Computed values

## trigonal Sc₃NiPt₂ (P3̄m1)
r2SCAN results
shear modulus G: 44.0 GPa
Young modulus: 119 GPa
Poisson's ratio σ: 0.36
theoretical density: 9.46 g/cm³
bulk modulus under hydrostatic loading: 138 GPa
A^U: 0.27

## tetragonal In₂SiTe (I4̄2d)
r²SCAN+rVV10 results
shear modulus G: 22.2 GPa
Young modulus: 57.7 GPa
Poisson's ratio σ: 0.30
theoretical density: 5.08 g/cm³
bulk modulus under hydrostatic loading: 48.3 GPa
A^U: 0.60

## TaNiGe (Pnma)
r2SCAN results
shear modulus G: 83.1 GPa
Young modulus: 221 GPa
Poisson's ratio σ: 0.33
theoretical density: 12.4 g/cm³
bulk modulus under hydrostatic loading: 217 GPa
A^U: 0.57

## triclinic Zn₂P₄O₁₂·8H₂O (P1̄)
r2SCAN results
shear modulus G: 16.5 GPa
Young modulus: 43.2 GPa
Poisson's ratio σ: 0.31
theoretical density: 2.44 g/cm³
bulk modulus under hydrostatic loading: 36.8 GPa
A^U: 1.3